Crystal & Space group & Case & Theory & Remark & Result \\
\hline
Ni2HgSe3 & P-3m1 & - & PET-OMat-S (machine-learned potential) & without LO-TO splitting & highest optical phonon frequency at Γ 280 cm^-1 \\
Ba₂ZrTiO₆ & #25 & under biaxial strain of -0.5% in the (010) plane & vdW-DF-cx & - & CBM effective mass 0.69 m0 \\
Pb2CO2 & I-4m2 & - & PBE+D3(BJ) & - & frequency of the lowest Γ-point optical mode (negative values denote imaginary frequencies) 26.51 cm^-1 \\
Li₂CdPd & #225 & - & r2SCAN meta-GGA & - & frequency of the lowest Γ-point optical mode (negative values denote imaginary frequencies) 88.77 cm^-1 \\
BN & - & sheet & PBEsol+D3(BJ) & - & CBM effective mass 0.93 m0 \\
BaSrZr₂O₆ & #38 & under biaxial strain of +2.4% in the (001) plane & DFT (PBEsol) & - & V/N 15 Å^3/atom \\
RhCo₂ & #164 & - & DFT (PBEsol) & - & calculated electronic band gap 0.0 eV \\
HfFeB & #189 & - & r2SCAN meta-GGA & - & N(E) within ~0.2 eV of E_F 0.322 states/eV per atom \\